Computed values

C, P_C in a sheet, 12.5% P doping by LDA (remark: doubtful) => work function 4.57 eV
rutile-type SiO₂ by PBEsol => cell parameter a 4.194 Å, unit-cell parameter c 2.683 Å, crystal density 4.228 g/cm³, average nearest-neighbour interatomic distance 1.768 Å, minimum interatomic distance 1.768 Å; vs observed: a = 4.18, c = 2.66 Å (stishovite, 298 K), density = 4.28 g/cm³ (stishovite, 298 K, crystallographic)